Within PBEsol on r2SCAN+rVV10 geometries, the 3-cation-layer unsupported (100) slab of anatase TiO2 (space group I41/amd) (zero adsorbate coverage) (remark: not checked against measurements; it may have no barrier to the lower form; these methods wrongly put other TiO2 phases below rutile; only metastable) is found to have an energy relative to bulk rutile (P42/mnm) of 522.1 meV per cation.